Simulation summary

When a neutral Ca_Li center (site 2 of 2) in Li2CaPbCl6 in No. 146 (pure-element reservoirs, 30-atom supercell) is calculated with MACE-MPA-0 (machine-learned potential), the formation energy is -1.12 eV.
When Heusler VNi2Al(110) surface (6.1 Å thin film) is calculated with PBEsol, the density of states within about 0.2 eV of the Fermi level is 1.204 states/eV per atom.
When As substituting for Se in Zn4S2SeTe in I-4 (1 in 5) is calculated with PBEsol (remark: doubtful), the net spin moment of the cell is 0.297 μB and the largest spin moment on one atom is 0.061 μB.
When Rh substituting for Pt in PtSSe in R-3m (1 in 8) is calculated with r2SCAN+rVV10 (remark: doubtful: it includes the strain energy of another functional's geometry), the substitution energy is -0.17 eV.
We ran HSE06 on MgRuRhSi(110) surface in No. 216 (6.3 Å thin film) and found that its calculated band gap is 0.00 eV.
When a Se_As center in Al4N2PAs in No. 156 (site fraction 1/4) is calculated with r2SCAN, the substitution energy is -0.02 eV.
When a neutral Co_Au center in ZrCo4Au in No. 216 (pure-element reservoirs, 24-atom supercell) is calculated with r2SCAN+rVV10, the formation energy is 0.56 eV.
We ran HSE06 on FrCrSe2 in R3m and found that its electron effective mass is 0.39 m_e.
We ran r2SCAN+D3(BJ) on a Cl_Se center (site 3 of 3) in TaPtSSe3 in No. 156 (site fraction 1/12) and found that its density of states within about 0.4 eV of the Fermi level is 0.414 states/eV per atom.
We ran LDA on a sheet of Re2SeTe3 in P-1 (2 layers) and found that its electron affinity is 4.17 eV.
When Cd2Zn4S5Se in No. 8 is calculated with HISS, the calculated widest gap near the Fermi level is 2.042 eV and the calculated gap between filled and empty levels is 2.042 eV.
When Ti2RhC(11-20) surface in No. 166 (4.4 Å thin film) is calculated with PBEsol+DMFT, the largest lasting moment of a d shell in the paramagnet is 0.243 μB, the largest instantaneous moment of a d shell is 1.569 μB and the mass enhancement of the quasiparticles is 1.270.